IrCo (010) [No. 62], slab thickness = 8.4 Å; r2SCAN; electron work function: 5.15 eV